- Ta at the Σ3 (112)[1-10] symmetric tilt grain boundary in fcc Cu, one solute atom per 0.63 nm²: r2SCAN meta-GGA (remark: this method missed its lab check) energy change on moving the solute from a substitutional site in bulk Cu to the most stable segregation site -0.29 eV
- Al at the Cu(111)/TaN(0001) coincidence interface with N-terminated WC-type TaN, most compressed Cu site substituted (one solute per 0.66 nm²), 4:3 commensurate cells, misorientation 30°, TaN strains -0.6% and -0.6%: r2SCAN meta-GGA (remark: not checked against measurements; an idealized interface, with no sites tried inside the TaN) segregation energy relative to a substitutional site in bulk Cu (negative = favorable segregation) -0.31 eV
- Mg at the Cu(111)/3C-SiC(111) coincidence interface with Si-terminated SiC, areal solute density 1/0.72 nm⁻², commensurate 13:9 surface cells, θ = 13.9°, ε(SiC) = -1.4%, -1.4%: DFT (PBEsol) (remark: not checked against measurements; an idealized interface, with no sites tried inside the SiC) energy change on moving the solute from a substitutional site in bulk Cu to the most stable segregation site -0.22 eV
- Bi at the coincidence interface of Cu(111) with O-terminated α-quartz SiO2(0001), one solute atom per 0.66 nm², matched at 4:1 surface cells, rotated by 0°, SiO2 strained by 2.8% and 2.8%: DFT (PBEsol) (remark: not checked against measurements; an idealized interface, with no sites tried inside the SiO2) energy change on moving the solute from a substitutional site in bulk Cu to the most stable segregation site -1.14 eV
- Ru impurity at the coincidence interface of (111)-oriented Cu and (0001)-oriented Ti, substituting on the most compressed Cu site, one solute atom per 0.66 nm², matched at 4:3 surface cells, rotated by 30°, Ti strained by -0.6% and -0.6%: r2SCAN meta-GGA (remark: not checked against measurements; an idealized interface, with no sites tried inside the Ti) segregation energy relative to a substitutional site in bulk Cu (negative = favorable segregation) -0.01 eV
- Au at the coincidence interface of Cu(111) with Ru(0001), substituting on the most open Cu site, one solute atom per 0.72 nm², matched at 13:12 surface cells, rotated by 16.1°, Ru strained by -2.7% and -2.7%: r2SCAN meta-GGA (remark: not checked against measurements; an idealized interface, with no sites tried inside the Ru) segregation energy relative to a substitutional site in bulk Cu (negative = favorable segregation) 0.08 eV
- W at the coincidence interface of Cu(111) with bcc Ta(110), substituting on the most open Cu site, one solute atom per 0.78 nm², matched at 14:10 surface cells, rotated by 10.2°, Ta strained by 3.1% and -2.7%: r2SCAN meta-GGA (remark: not checked against measurements; an idealized interface, with no sites tried inside the Ta) segregation energy relative to a substitutional site in bulk Cu (negative = favorable segregation) -1.18 eV
- interfacial Ag at coincident Cu(001)/TiN(001), solute on an Cu site, 1.3 Å from the interface, 0.83 nm²/solute, 13:9 matched surface cells, rotated 33.7°, TiN strained by 1.5%/1.5%: r2SCAN meta-GGA (remark: not checked against measurements; an idealized interface, with no sites tried inside the TiN) segregation energy relative to a substitutional site in bulk Cu (negative = favorable segregation) -0.30 eV
- ruthenium segregated at the Cu(111)∥N-terminated wz-AlN(000-1) coincidence interface, areal solute density 1/0.72 nm⁻², commensurate 13:9 surface cells, θ = 13.9°, ε(AlN) = -2.2%, -2.2%: DFT (PBEsol) (remark: not checked against measurements; an idealized interface, with no sites tried inside the AlN) energy change on moving the solute from a substitutional site in bulk Cu to the most stable segregation site -0.23 eV
- S at the Cu(111)/Ta2N(0001) coincidence interface (trigonal Ta2N, Ta-terminated), areal solute density 1/0.72 nm⁻², commensurate 13:9 surface cells, θ = 13.9°, ε(Ta2N) = -1.2%, -1.2%: r2SCAN meta-GGA (remark: not checked against measurements; an idealized interface, with no sites tried inside the Ta2N) energy change on moving the solute from a substitutional site in bulk Cu to the most stable segregation site -0.87 eV
- Mn at the coincidence interface of Cu(111) with two sheets of graphene, substituting on the most compressed Cu site, one solute atom per 0.66 nm², matched at 12:13 surface cells, rotated by 16.1°, graphene strained by -1.5% and -1.5%: r2SCAN+rVV10 (remark: not checked against measurements; an idealized interface, with no sites tried inside the graphene) segregation energy relative to a substitutional site in bulk Cu (negative = favorable segregation) 0.02 eV